compound; system; functional; remark; Mg 3s share of the extra electron's orbital in the relaxed anion [%]; share of the extra electron's orbital in the relaxed anion that lies outside the free atoms' occupied shells [%]; root-mean-square radius of the extra electron's orbital in the relaxed anion [Å]
gaseous MgCp(OtBu); name: (tert-butoxo)(cyclopentadienyl)magnesium; ωB97M-V//ωB97X-D3(BJ); the ion is at best metastable; 62; 29; 2.7